DFT results

r²SCAN gives ScZnInO4 in R3m (remark: doubtful) a hole conductivity effective mass (directional harmonic mean) of 1.933 m_e.
LAK predicts that orthorhombic NiBaF4 in Cmc21 (ε_[100] = +1.5%, uniaxial) (remark: doubtful) has a hole conductivity effective mass (directional harmonic mean) of 3.295 m_e.
RPBE gives monoclinic GaAuCl4 in C2/m (remark: doubtful) a hole conductivity effective mass (directional harmonic mean) of 3.374 m_e.
WC gives thenardite (Na2SO4) (remark: doubtful) a hole conductivity effective mass (directional harmonic mean) of 4.073 m_e.
GGA-PBEsol predicts that a sheet of W2Mo2S7Se (+2% biaxial strain in its plane) has a hole conductivity effective mass (directional harmonic mean) of 2.000 m_e.
GGA-PBE predicts that trigonal Al2YBN4 in P3m1 has a hole conductivity effective mass (directional harmonic mean) of 0.693 m_e.
GGA-PBEsol gives monoclinic NbTaLi2O6 in C2 (ε_[001] = -0.5%, uniaxial) (remark: doubtful) a hole conductivity effective mass (directional harmonic mean) of 1.415 m_e.
GGA-PBEsol predicts that KCO2 in Pbam (remark: doubtful) has a hole conductivity effective mass (directional harmonic mean) of 2.963 m_e.
LDA predicts that rhombohedral SnCdO3 (ε_[0001] = +1.6%, uniaxial) has a hole conductivity effective mass (directional harmonic mean) of 2.442 m_e.
AM05 predicts that trigonal GeSi3 in P3m1 (+2.4% biaxial strain parallel to (0001)) (remark: doubtful: the gap is so narrow that the bands may be inverted) has a hole conductivity effective mass (directional harmonic mean) of 0.180 m_e.
GGA-PBEsol predicts that GaAl3P2As2 in P3m1 has a hole conductivity effective mass (directional harmonic mean) of 0.241 m_e.
GGA-PBEsol gives hexagonal LiNaS2 in P63/mmc (uniaxially strained by +1.6% along [1-100], zero transverse strain) a hole conductivity effective mass (directional harmonic mean) of 0.693 m_e, a strain energy per atom of 0.729 meV per atom and an applied uniaxial stress (σ > 0 for tension) of 0.864 GPa.
GGA-PBE gives tetragonal AuBaTeF in P4/nmm a hole conductivity effective mass (directional harmonic mean) of 0.393 m_e.
GGA-PBE gives AlInGa2O6 in P-3m1 (remark: doubtful) a hole conductivity effective mass (directional harmonic mean) of 1.842 m_e.
GGA-PBE predicts that orthorhombic Al5B2P7 in Imm2 (+1.5% biaxial strain parallel to (001)) has a hole conductivity effective mass (directional harmonic mean) of 0.318 m_e.
GGA-PBEsol predicts that monoclinic Y2GeSiO7 in Cm (-1% biaxial strain parallel to (001)) (remark: doubtful) has a hole conductivity effective mass (directional harmonic mean) of 3.073 m_e.